Calculated properties

| formula | space group | system | measured | functional | heat of formation [eV per atom] |
|---|---|---|---|---|---|
| BaBeAsH | P4/nmm | no spin | - | DFT (PBE) | -0.59 |
| Hf2NiCu | Pm | no spin | - | DFT (PBE) | -0.30 |
| AgPbCu2Pd3O8 | C2/m, no. 12 | - | - | DFT (r2SCAN) | -0.68 |
| NaSi2As2 | C2/m, no. 12 | - | - | DFT (r2SCAN) | -0.30 |
| Nb2WPd | Cmmm, no. 65 | - | - | DFT (r2SCAN) | -0.17 |
| KAgNi2F6 | Pmn21, no. 31 | - | - | r2SCAN+U | -2.26 |
| WPO4 | Amm2 | - | - | DFT (r2SCAN) | -1.96 |
| Mg2V2O7 | P-31m, no. 162 | - | Mg2V2O7 (triclinic, P-1): formation enthalpy -2835.9 kJ/mol (298 K) | DFT (r2SCAN) | -2.77 |